First-principles data

* Fe2Co intermetallic (space group I4/mmm), (110) face, film thickness 5.9 Å: HSE12s computed Eg 0.00 eV
* TiTa intermetallic (space group Cmmm), (100) face, film thickness 9.3 Å: DFT-HSE06 computed Eg 0.00 eV
* Pb4S2Se5Sn4Te (space group Pm): vdW-DF3-opt1 excess enthalpy over a mechanical mixture of R-3m Pb2Sn2SSe3 and R-3m Pb2Sn2STe3 5.638 meV atom⁻¹
* barium iridium nickel silicide BaIrNiSi2 (space group I-4m2): OFR2 (remark: doubtful: it includes the strain energy of another functional's geometry) ΔEf -0.66 eV/atom
* potassium titanium niobium oxide K3TiNb2O9 (space group P-3m1), neutral potassium vacancy (site 2 of 2), pure-element reservoirs, 30-atom supercell: DFT-PBEsol E_form 4.61 eV
* Ti3Ru2Sn3 intermetallic (space group P-62m), (10-10) face, film thickness 18.8 Å: DFT-HSE06 work function 4.22 eV
* Nb3WMo4 intermetallic (space group P4/mmm), vanadium-for-tungsten substitution, site fraction 1/4: DFT-PBEsol substitution energy E_sub -0.01 eV
* ZnGaBi intermetallic (space group F-43m), neutral antisite bismuth on the gallium sublattice, pure-element reservoirs, 24-atom supercell: DFT-r2SCAN (remark: doubtful) E_form 0.59 eV